1. wurtzite AlN [P63mc], S on N's site, charge +1, no free-carrier scattering, averaged over directions: PBEsol (partly with r2SCAN force constants) + T-matrix and Boltzmann transport (remark: the same calculation in r2SCAN missed its lab check on dopants that give free carriers; the defect's scattering is probably a little low) lattice thermal conductivity at 300 K (1e17 defects/cm³) 312 W/(m K), lattice thermal conductivity at 300 K (1e18 defects/cm³) 308 W/(m K), lattice thermal conductivity at 300 K (1e19 defects/cm³) 275 W/(m K), lattice thermal conductivity at 300 K (1e20 defects/cm³) 173 W/(m K), lattice thermal conductivity at 300 K (1e21 defects/cm³) 74.0 W/(m K)
2. amorphous Al<sub>2</sub>O<sub>3</sub> with 7.2 OH groups/nm², surface Al atom (bonded to 5 O, and to O of the adsorbate; 1.9 Å below the adsorbate-free surface's top heavy atom) beside intact adsorbed acetone, coverage 0.90 per nm²: r2SCAN ΔSCF on r2SCAN+rVV10 geometries (remark: one small patch, and a learned potential made the glass; the surface is metastable, as it has a lower form; its calibration, in a metal, may not carry over) core-level Al 2p3/2 binding energy (from the vacuum level of the adsorbate-free surface, calibrated to one measured line) 79.89 eV
3. the reaction Ir(acac)(CO)2* → Ir(CO)2* + acac* on Al/Ir-terminated IrAl(110), acac: acetylacetonate: optB88-vdW//rev-vdW-DF2 (remark: this method puts whole depositions too far uphill) reaction energy (each species adsorbed separately) -0.51 eV
4. polar orthorhombic (Pca21) Hf0.5Zr0.5O2 with Ga on 12.5% of the cation sites and compensating vacancies on 3.12% of the O sites, (001) film at -2% biaxial strain, one quasi-random Hf14Zr14Ga4O62 cell, single domain, axis 1 the long one and 3 along the polarization as counted from fluorite: r²SCAN (remark: not checked against measurements) elastic constant C11 367 GPa, elastic constant C22 374 GPa, elastic constant C33 392 GPa, elastic constant C23 142 GPa, elastic constant C13 106 GPa, elastic constant C12 159 GPa
5. bare (100) face of TiN, bis(ethylbenzene)molybdenum adsorbed, 1.16 nm² cell: rev-vdW-DF2//r2SCAN+rVV10 (remark: not checked against measurements; a structure isn't fully relaxed) molecular adsorption energy (negative if bound) -1.01 eV
6. HfO<sub>2</sub> (polar orthorhombic Pca2₁) doped with Ba on 3.12% of the cation sublattice and charge-balanced by vacancies on 1.56% of O sites, (001) film at +1% biaxial strain, one quasi-random Hf31BaO63 cell, single domain, axis 1 the long one and 3 along the polarization as counted from fluorite: r2SCAN+rVV10 clamped-ion piezoelectric constant e33 0.56 C/m², internal-strain part of the piezoelectric constant e33 -2.26 C/m², clamped-ion elastic constant C33 429 GPa
7. WSi2 [I4/mmm], free-standing 1.26 nm diameter [110] nanowire, 42 atoms per repeat, as W14Si28: PBEsol on rescaled r2SCAN geometries (remark: not checked against measurements) excess energy over the bulk crystal (0 K) 0.728 eV/atom, excess energy per nominal surface area (0 K) 2.74 J/m²
8. Ru(0001) with 4.0 F/nm² on the terrace, etch step *RuO2 + *F → RuO2F(g) (the Ru is an adatom, and takes F from the terrace), 1.01 nm² cell: r2SCAN+rVV10 (remark: not checked against measurements; the open-shell product is less sure) reaction energy (to the separated products) 4.68 eV, desorption energy of the gaseous product (from its lowest adsorbed form found) 4.97 eV
9. hydrogen-passivated germanium (001) surface with 2×1 periodicity, neutral B atom on Ge's site, 1.28 nm² cell: r2SCAN+rVV10 (remark: this method missed its lab check) segregation energy from the ninth atomic layer to the sixth atomic layer (negative if favourable) 0.01 eV, segregation energy from the ninth atomic layer to the top atomic layer, with that site's H gone to the gas as ½ H2 (negative if favourable) 0.75 eV
10. gas-phase formation of In(SiHCl<sub>2</sub>)Cl<sub>2</sub> and HCl from InCl<sub>3</sub> and SiH<sub>2</sub>Cl<sub>2</sub> by silylation: ωB97M-V//ωB97X-D3(BJ) Eckart tunneling factor at the highest transition state (100 °C) 3, Eckart tunneling factor at the highest transition state (200 °C) 1.9, Eckart tunneling factor at the highest transition state (300 °C) 1.5, Eckart tunneling factor at the highest transition state (400 °C) 1.4
11. Si2N2O [Cmc21], N on O's site, charge +1, spin 1, about Cs symmetry, nucleus: Si with 4 N at 1.69 to 1.77 Å, 1.77 Å from the atom with the most spin, mean of 2 alike: r2SCAN on HSE06 geometries (remark: HSE06, which gave the structure, may spread the hole too far; the isotropic part lacks core polarization) isotropic ²⁹Si hyperfine coupling a 23.7 MHz, axial ²⁹Si hyperfine coupling b (A∥ = a + 2b) -0.17 MHz
12. Si(100)-(2×1), with one OH and one H on each dimer, and every OH on the same side of the row, reaction O-H* + O-AlCl2* → (O)2AlCl* + HCl (later ligand exchange; following O-H* + AlCl3 → O-AlCl2* + HCl; the grafted Al is bonded to one O and one OH of the surface), 1.18 nm² cell: r2SCAN+rVV10 (remark: this method missed its lab check on barriers) activation barrier 1.05 eV, reverse barrier (from the adsorbed products) 0.11 eV, overall barrier (largest rise from any state to a later one, desorption included) 1.57 eV
13. La-doped wurtzite Ga<sub>0.75</sub>Sc<sub>0.25</sub>N with La on 2.08% of cation sites, stress-free, one quasi-random Ga35Sc12LaN48 cell: HSE (remark: not checked against measurements) static permittivity perpendicular to c (at fixed strain) 10.42, static permittivity along c (at fixed strain) 12.67
14. Ir(111) with 3.9 Br per nm² on its terrace, etch step *IrBr2 + *Br → IrBr3(g) (the Ir is an adatom, and takes Br from the terrace), 1.02 nm² cell: r2SCAN+rVV10 (remark: not checked against measurements; a structure isn't fully relaxed) reaction energy (to the adsorbed product in its lowest form found) -0.08 eV
15. Pbcn ZrO<sub>2</sub> (100) slab in vacuum (6 cation layers), indexed on a 5.0 × 5.6 × 5.2 Å cell, with 1 H2O taken up on each face per 29 Å² cell: LDA on r2SCAN+rVV10 geometries (remark: not checked against measurements) energy of the crystal that it was cut from relative to the bulk monoclinic (P21/c) phase 198.1 meV per cation
16. ZnS [F-43m], extrinsic SF on (111): LDA on r2SCAN geometries (remark: not checked against measurements) fault energy 15.3 mJ/m²
17. SiO2 on the polar faces of 4H-SiC (model 3), Si atom (bonded to 3 C at 2.00 to 2.02 Å; 0.0 Å from the defect's centre; 0.4 Å into the 4H-SiC from the interface at the Si face (0001) of 4H-SiC) at a Si dangling bond (backed by three C) (charge -1; 0.4 Å into the 4H-SiC from the interface at the Si face (0001) of 4H-SiC) in a stack: PBEsol ΔSCF on HSE06 geometries (remark: atoms' shifts narrowly missed their lab check; one small model of the interface; the frozen core made Si's shifts 12% too large in test molecules) core-level Si 2p binding-energy shift (relative to the mean line inside the 4H-SiC without the defect) -1.96 eV, initial-state part of the Si 2p shift (relative to the mean line inside the 4H-SiC without the defect) -1.87 eV, final-state (screening) part of the Si 2p shift (relative to the mean line inside the 4H-SiC without the defect) -0.09 eV
18. lone vanadium atom on a free-standing one-layer 1T-SnS<sub>2</sub> membrane with one missing S atom in the top face: HSE06+rVV10 on r2SCAN+rVV10 geometries (remark: not checked against measurements; assumes that the spin changes freely) barrier to pass through the sheet from its deepest site 2.61 eV
19. 2×1-reconstructed clean Si(001) surface at +3.0% biaxial in-plane strain, reaction Ga (second layer) + Si (top layer) → Ga (top layer) + Si (second layer) (direct exchange between the top two layers; the two bonded atoms swap places directly, with no adatom or vacancy to help), 2.51 nm² cell: rev-vdW-DF2//r2SCAN+rVV10 (remark: not checked against measurements; a bare dimer is flat rather than buckled in some state; on this stretched face a flat dimer may be lower; other bonds change too) reaction energy -0.48 eV
20. interstitial H near the interface of Al2O3 on As-terminated In0.5Ga0.5As(001), 1.2 Å into the In0.5Ga0.5As from interface 2, the lower As-terminated (001) face of In0.5Ga0.5As against Al2O3, bonded to 1 As at charge +1, bonded to 1 As at charge -1: HSE (remark: one site in one model; one charge is only metastable; includes a wider rearrangement of the stack; this method missed its lab check) transition level above valence band of In0.5Ga0.5As (+1/-1) 0.67 eV, transition level below conduction band of In0.5Ga0.5As (+1/-1) -0.15 eV, transition level above valence band of amorphous Al2O3 (+1/-1) 4.24 eV, transition level below conduction band of amorphous Al2O3 (+1/-1) 1.19 eV
21. elementary step CCCCC* → CCC* + C2* on Al-terminated γ-phase TiAl(110): harmonic transition-state theory on RPBE//rev-vdW-DF2 (remark: the saddle has no imaginary mode on a rigid slab; the barrier may be too low, as DFT didn't follow the whole path) log10 of the forward rate constant in s⁻¹ (200 °C) -0.4, log10 of the forward rate constant in s⁻¹ (300 °C) 2.1, log10 of the forward rate constant in s⁻¹ (400 °C) 3.8, log10 of the backward rate constant in s⁻¹ (300 °C, per site at unit coverages) 3.5
22. W<sub>5</sub>Si<sub>3</sub> [I4/mcm], jump of one matrix tungsten atom into an adjacent vacant tungsten site, 2.47 Å jump with fractional vector 0, 0, -0.5, from the 4b W site to an equivalent one: RPBE (remark: not checked against measurements) energy barrier 2.72 eV
23. (10-10)-oriented VSi<sub>2</sub> surface [P6<sub>2</sub>22], outer planes as cut: Si2/V/Si2/Si at depths of 0.0/0.6/1.3/1.9 Å: rev-vdW-DF2 (remark: not checked against measurements) surface energy (at mid-range chemical potentials) 2.4 J/m², surface energy (Si-poor limit) 2.5 J/m², surface energy (Si-rich limit) 2.3 J/m²
24. isolated Xe⁰–Re⁰ atom pair, lowest electronic state found, relative to the separate atoms: scalar-relativistic CCSD(T) (remark: not checked against measurements) interaction energy (0.5 Å apart) 4299.1 eV, interaction energy (0.6 Å apart) 2384.8 eV, interaction energy (0.7 Å apart) 1380.2 eV, interaction energy (0.8 Å apart) 824.6 eV, interaction energy (0.9 Å apart) 515.3 eV, interaction energy (1 Å apart) 332.0 eV